According to transition-state theory on ωB97M-V//r2SCAN+rVV10, GaCl3 adsorbed on amorphous HfO2 with 6.7 OH/nm² (slab cell with a surface area of 1.19 nm²) (remark: not checked against measurements; includes a surface proton's move; one patch of a glass that a learned potential made) has a Arrhenius activation energy of molecular desorption (250 °C) of 2.23 eV, a log10 of the rate constant of molecular desorption in s⁻¹ (150 °C) of -9.2, a log10 of the rate constant of molecular desorption in s⁻¹ (250 °C) of -4.1, a log10 of the rate constant of molecular desorption in s⁻¹ (350 °C) of -0.7 and a log10 of the rate constant of molecular desorption in s⁻¹ (450 °C) of 1.8.